At the DFT-r2SCAN level, La2In (P63/mmc) shows a mass density of 6.57 g/cc. According to DFT-HSE06, monoclinic Pb2TiTcO6 (C2/m) has a calculated electronic band gap of 1.74 eV. At the DFT-PBE level, Ca4LaSbAs2 (I4/mcm) shows a mass density of 4.05 g/cc, an E_coh per atom of 3.61 eV atom⁻¹ and a Fermi-level density of states of 0.55 per eV per atom. At the DFT-r2SCAN level, orthorhombic WOF4 (Pca21) shows a heat of formation of -2.77 eV atom⁻¹. As measured, WOF4 (C2/m) has a formation enthalpy of -1407 kJ/mol (298 K). According to r²SCAN+U+rVV10, trigonal LiMnRuBr6 (P312) has a volume of 25.1 Å3/atom. According to DFT-r2SCAN, triclinic CsCrO3F (P-1) has a mass density of 3.59 g/cc, an energy relative to competing phases of -12 meV/atom and an E_coh per atom of 4.48 eV atom⁻¹. At the DFT-PBE level, orthorhombic CeCo5As3 (Cmcm) shows a total magnetic moment per atom of 0.02 μB/atom. At the DFT-r2SCAN level, tetragonal BiPO4 (P4/nbm) shows a heat of formation of -1.98 eV atom⁻¹. Experiment gives BiPO4 (monoclinic, P21/c) a formation enthalpy of -1173 kJ/mol.